Computed values

With r2SCAN+rVV10//rev-vdW-DF2, we obtain for PF₂(a) → PF(a) + F(a) on RuAl(110)-Al/Ru (remark: the same calculation in rev-vdW-DF2 missed its lab check; the slab's lower magnetic state isn't used) an Ea from the adsorbed reactant of 0.30 eV. Calculations on RuOF₄(ads) → RuOF₃(ads) + F(ads) on Ru(0001) at a CO precoverage of 7.9 nm⁻² (slab cell with a surface area of 1.02 nm²) with RPBE//rev-vdW-DF2 yield an Ea from the adsorbed reactant of 0.37 eV, a transition-state energy referenced to the vapor-phase reactant of -0.72 eV and a transition-state destabilisation relative to the clean surface, both energies referenced to the gas (positive = less stable) of 2.13 eV.